First-principles data

4H-SiC (No. 186), (As_Si + B_C) complex, 4H polytype, charge +1, spin 1/2, on the quasi-cubic site of C and the quasi-cubic site of Si, about C1 symmetry, nucleus: Si with 4 C at 1.88 to 1.91 Å, 4.77 Å from the atom with the most spin | DD-PBE0 on HSE06 geometries (remark: probably depends on the cell's size; rough, as it's sensitive to the k-mesh; the isotropic part lacks core polarization) | isotropic ²⁹Si hyperfine parameter A_iso: 9.93 MHz | axial spin-dipolar term b of the ²⁹Si A-tensor (A∥ = a_iso + 2b): -3.36 MHz